First-principles data

Task: estimate the BLYP result for tetragonal Nb5W4 in I4/mmm (-1.5% biaxial strain in the (001) plane).
Answer: calculated bandgap energy 0.0 eV

Task: estimate the HSE06 result for Y4AuAsSe2 in P2/m.
Answer: calculated bandgap energy 0.0 eV